Q: What does r²SCAN+rVV10 give for an N atom (in C6H18N3Zr; bonded to 2 C and Zr) of the adsorbed product of the step Zr(NMe2)4 → Zr(NMe2)3* + NMe2* on bare wurtzite ZnO(10-10) (coverage 0.75 per nm²) (remark: the product may have lower forms)?
A: The smallest bonded N–C distance is 1.44 Å, the longest N–C bond length is 1.45 Å, the nitrogen–zirconium bond length is 2.07 Å and the vertical distance above the highest heavy atom of the adsorbate-free surface is 3.5 Å.

Task: estimate the DD-PBE0 on HSE06 geometries result for the fluorine–fluorine complex (F(O)–F(O)) in rutile (titania) (charge +1, spin 1/2, about C1 symmetry, nucleus: Ti with 6 O at 1.86 to 2.03 Å, 2.87 Å from the atom with the most spin) (remark: not checked against measurements; this charge is never the stable one).
Answer: ⁴⁷Ti QCC 24.4 MHz

Task: estimate the RPBE//rev-vdW-DF2 result for the reaction CH4* → CH3* + H* on Si-terminated C54-TiSi2(111) precovered with 10.3 CH3 per nm² (1.36 nm² cell) (remark: the layer has a lower arrangement that the search missed; the barrier may be too high, as the path starts above the reactants' lowest state; the surface itself rearranges; counts from the reactant's rearranged layer; the top may be too high, as its layer is in a higher form than the reactant's; may include a further rebuilding of the surface).
Answer: transition-state energy referenced to the vapor-phase reactant 3.96 eV and transition-state energy relative to that on the clean surface, both referenced to the gas phase 2.19 eV

Task: estimate the RPBE on r²SCAN geometries result for dissolved Ca in Mo2C [Pbcn] (rich limits set by the pure elements or spontaneous vacancies, ignoring other compounds) (remark: the same calculation in r2SCAN missed its lab check).
Answer: equilibrium activation energy Q for diffusion via Mo vacancies in the Mo-rich limit, measured from its lowest-energy site 4.85 eV and Q (V_Mo mechanism, equilibrium, C-rich, from the most stable site) 4.57 eV

Q: What does DFT-r2SCAN give for an O atom (neighbours Ga at 1.87 Å (which has 4 O), Zn at 1.95 Å (4 O), In at 2.07 Å (4 O); 3.2 Å from the defect) at an O vacancy (charge +2; the missing O was bonded to 1 In and 2 Ga; nearest metals In at 1.9 Å, Ga at 2.2 Å, Ga at 2.7 Å, Ga at 3.4 Å and Ga at 3.5 Å) in amorphous multicomponent oxide with In, Ga and Zn cations in a mole ratio of 3:2:1 (remark: not checked against measurements; a learned potential made the glass; includes a lasting rearrangement of the glass; without the cell's charged background, about 0.2 eV higher per unit of positive charge; with the core hole its sign may differ)?
A: The O 1s binding energy shift in the initial-state approximation, relative to the O mean in the pristine film is 0.57 eV and the initial-state contribution to the O 1s binding energy shift, referenced to the same atom with no defect present is 0.71 eV.

Task: estimate the RPBE//rev-vdW-DF2 result for OOH(ads) on CH₃-precovered Ru(0001) with a CH₃ areal density of 5.9 × 10^14 cm⁻² (1.02 nm² cell) (remark: the same calculation in rev-vdW-DF2 missed its lab check on clean surfaces; an adsorbed state may be short-lived; a bond is so stretched that an adsorbate may be little more than its pieces; includes a transfer of charge that depends on the cell, and is probably overstated).
Answer: coverage-induced change in adsorption energy from the clean surface (positive if weaker) 0.48 eV

Q: What does r²SCAN+rVV10 give for Sc,W-codoped polar orthorhombic ZrO₂ (Pca2₁) with 12.5% Sc and 6.25% W on the cation sites (stress-free, one quasi-random Zr26Sc4W2O64 cell, uniform polarization reversal with the polar and spacer layers swapping roles)?
A: The average anion displacement relative to the cations is 0.527 Å and the average dynamical charge per anion along the switching path is -1.95 e.

Q: What does r²SCAN with semicore states give for an O atom (bonded to 3 Ga at 1.83 to 1.90 Å) in amorphous Ga-Zn-O with Ga:Zn = 5:1 (defect-free, quenched sample 4) (remark: such values missed their lab check; a learned potential made the glass)?
A: The ¹⁷O QCC (C_Q) is 5.60 MHz.

Q: What does transition-state theory on HSE06-D3(BJ)//r²SCAN+rVV10 with a ωB97M-V cluster correction give for the reaction O-Al(iBu)2* + H2O → O-Al(iBu)(OH)* + isobutane (co-reactant's ligand exchange; following O-H* + Al(iBu)3 → O-Al(iBu)2* + isobutane; the grafted Al is bonded to one O and one OH of the surface) on α-cristobalite SiO₂(101) at a hydroxyl coverage of 4.9 nm⁻² (one OH per silanol Si) (1.63 nm² cell) (remark: r2SCAN+rVV10 missed its lab check on barriers)?
A: The base-10 logarithm of the forward reaction rate constant (s⁻¹) from the adsorbed complex at 400 °C is 6.9.

Q: What does LDA on PBEsol geometries give for aluminum atoms randomly occupying lanthanum lattice sites in LaAl₂ [Fd-3m] (5.9 per 100 lattice sites, or 18% of the La sites)?
A: The DOS at EF is 0.65 states/(eV atom).

Q: What does r²SCAN on r²SCAN+rVV10 geometries give for a surface Si atom (bonded to 3 Si, and to N of the adsorbate; 0.3 Å below the adsorbate-free surface's top heavy atom) beside intact adsorbed SiH2(NHtBu)2 on clean Si(100)-p(2×2) surface with asymmetric dimers (coverage 0.42 per nm²) (remark: at best metastable, as a reacted form is lower)?
A: The net Bader charge of the silicon atom in the ground state is 0.37 e and the Bader charge on core-ionised Si, counting the hole's positive charge is -0.50 e.

Task: estimate the r²SCAN on r²SCAN+rVV10 geometries result for a C atom (in C2H6N; bonded to 3 H and N; C-N 1.45 Å; one of 2 alike) of reacted Sn(NMe2)4 (split into C4H12N2Sn (on Al and N), C2H6N (on Al and N) and C2H6N (on Al)) on bare AlN(10-10) (coverage 0.59 per nm²) (remark: other products may be lower).
Answer: net Bader charge of the carbon atom in the ground state 0.36 e, Bader charge on core-ionised C, counting the hole's positive charge -0.76 e, increase in the adsorbate's Bader electron population with the core hole (an overestimate of the charge transfer) 0.15 and CLS_max − CLS_min for C 1s over like atoms (initial state) 0.55 eV

Q: What does RPBE//r²SCAN+rVV10 give for the reaction Hf* + 4 F* + 2 CF3COOH(g) → Hf vacancy + HfF2(CF3COO)2(g) + 2 HF(g) at a top Hf atom (originally bonded to 6 F; already out on the surface, 6.3 Å from its lattice site) on fluorinated m-HfO₂(-111), F areal density 18.3 × 10¹⁴ cm⁻² (in a rebuilt form of the surface, 1.31 nm² cell) (remark: r2SCAN+rVV10 missed its lab check on which materials etch; the surface has many rebuilt forms, and lower ones may exist; the surface is metastable, as it has a lower form)?
A: The overall reaction energy, normalised to the number of atoms removed is 1.75 eV.

Task: estimate the DFT-r2SCAN result for the 11 O atoms (those within 4 Å of the defect) at an O vacancy holding one H (charge -1; as H on metal; the missing O was bonded to 3 In and 1 Zn; nearest metals In at 2.1 Å, Zn at 2.3 Å, In at 2.4 Å, In at 2.4 Å and In at 3.1 Å) in amorphous multicomponent oxide with In, Ga and Zn cations in a mole ratio of 1:3:6 (remark: not checked against measurements; a learned potential made the glass; it may ionize in a larger cell; metals trap two of the electrons, and in HSE06 such forms are almost never as stable as charge +1; without the cell's charged background, about 0.2 eV higher per unit of positive charge).
Answer: mean initial-state chemical shift in O 1s binding energy with respect to the same sites in the defect-free host -0.14 eV

Task: estimate the optB88-vdW//rev-vdW-DF2 result for the reaction Ru(Me-amd)2(CO)* → Ru(Me-amd)2* + CO* on Al/Ru-terminated RuAl(110) (Me-amd: N,N'-dimethylacetamidinate) (remark: this method puts whole depositions too far uphill).
Answer: reaction energy with each species adsorbed separately -0.73 eV

Q: What does rev-vdW-DF2 give for AlCl3 adsorbed on Al-terminated γ-TiAl(110) precovered with 17.5 Al per nm² (1.37 nm² cell) (remark: this method missed its lab check on clean surfaces)?
A: The E_ads (negative if bound) is -1.50 eV and the coverage-induced change in adsorption energy from the clean surface (positive if weaker) is 0.51 eV.

Q: What does DFT-HSE06 give for the gold interstitial (Auᵢ) in monoclinic arsenic(III) selenide [P2₁/c] (remark: a lower state may be missing; a charge may not be stable; a further charge may be stable; this method missed its lab check)?
A: The most positive stable charge state is 3 e.

Task: estimate the DFT-HSE06 result for the sodium–sodium complex (Na(Ca)–Na(Ca)) in calcium fluoride (CaF₂) [Fm-3m] (in its lowest form at each charge) (remark: the spin is unsure; not checked against measurements).
Answer: relaxation volume in charge state 0 6.0 Å^3

Task: estimate the HSE06 + one-dimensional multiphonon theory result for Co on Ga's site in β-Ga2O3 [C2/m] (on the Ga site with 6 O neighbours at a mean 2.00 Å, net spin 0 μB at charge 0 and 1 μB at charge -1, in a metastable form at charge -1) (remark: the spin is unsure; a lower electronic state was found; a real capture probably passes through an excited state; the host also self-traps holes; other routes probably dominate; such values missed their lab check badly, and real capture can be far faster).
Answer: direct NMP hole capture cross section, 300 K, charge state -1 6.4e-22 cm², direct NMP hole capture cross section, 150 K, charge state -1 1.2e-22 cm², direct NMP hole capture cross section, 450 K, charge state -1 6.2e-21 cm², nonradiative hole capture coefficient at 300 K, direct multiphonon emission, for a centre initially in charge state -1 3.9e-15 cm³/s and activation energy of the hole capture cross section near 300 K for charge state -1 0.12 eV

Task: estimate the r²SCAN on HSE06 geometries result for Ga on Al's site next to Ga on Al's site in α-Al2O3 [R-3c] (charge -1, spin 1/2, about C1 symmetry, nucleus: O with 2 Al at 1.80 to 1.89 Å and 1 Ga at 1.86 Å, 2.29 Å from the atom with the most spin) (remark: this charge is never the stable one).
Answer: oxygen-17 quadrupole coupling constant (QCC) -3.12 MHz and site spin magnetisation (Voronoi-cell integration) 0.045 electrons

Q: What does ωB97M-V/SMD//B3LYP-D4 give for Si nitride Si-N bond cleavage by OH⁻ (Si(NH₂)₂(OH)-NHSiH₃ cluster, aqueous phase) (6 further explicit waters, etchant at 1 mol/L, associative path) (remark: this method missed its lab check; ωB97M-V's Si-N barriers are far below those from measured etch rates)?
A: The ΔG‡(25 °C, largest rise from reactants or any earlier minimum) is 53.4 kJ mol⁻¹, the base-10 logarithm of the per-bond Eyring rate in s⁻¹ at 25 °C and an etchant concentration of 1 mol L⁻¹ is 3.4 and the log_10 of the per-bond second-order Eyring rate constant (M⁻¹ s⁻¹) at 25 °C in the dilute limit is 4.2.

Task: estimate the RPBE//r²SCAN+rVV10 result for the reaction O-H* + ZnEt2 → O-ZnEt* + C2H6 (first ligand exchange) on hydroxylated monoclinic-phase ZrO₂(001) at 7.5 bridging OH per nm² (1.07 nm² cell) (remark: r2SCAN+rVV10 missed its lab check on barriers).
Answer: activation energy from the adsorbed state 0.42 eV, E(TS) − E(separated reactants) 0.95 eV, reverse activation energy relative to the adsorbed products 2.04 eV and overall ΔE‡ including the desorption step (greatest rise from any state to any that follows it) 0.95 eV

Task: estimate the DFT-r2SCAN result for carbon trapped by the nitrogen vacancy in molybdenum mononitride (MoN) [Pnma] (C next to 6 Mo) (remark: not checked against measurements).
Answer: interstitial C–vacancy binding energy without zero-point correction (positive = attractive) 4.45 eV and vacancy trapping energy of interstitial carbon with zero-point correction (positive when trapping is favorable) 4.45 eV

Q: What does harmonic transition-state theory on rev-vdW-DF2 give for WOF₄* → WOF₃* + F* on Si-terminated tetragonal WSi₂(112) with 14.5 preadsorbed Si atoms/nm² (1.24 nm² cell) (remark: this method missed its lab check on clean surfaces' barriers; the search may have missed a lower arrangement of the layer; may be too fast, as any rise to the separated fragments isn't counted)?
A: The common logarithm of the reaction probability per molecule striking the surface from the gas at 300 °C is -1.2.